Q: What does LAK on r²SCAN geometries give for an O atom (bonded to 3 In and 1 Ga; 3.22 Å from the defect) at interstitial H (charge +1; as a hydroxyl; nearest metals In at 2.7 Å, Zn at 2.8 Å, In at 2.8 Å, In at 3.1 Å and In at 3.1 Å) in amorphous InGaZnO4 (cooled at 270 K/ps) (remark: such values missed their lab check; a learned potential made the glass; includes a lasting rearrangement of the glass)?
A: The oxygen-17 quadrupolar coupling C_Q is -3.19 MHz.

Task: estimate the r²SCAN+rVV10 result for SiHMe3 adsorbed on α-cristobalite SiO2(101) with 4.9 Si-CH3 per nm² (adsorbed without dissociation, 0.61/nm²).
Answer: minimum non-bonding separation of adsorbate C from surface H 2.71 angstrom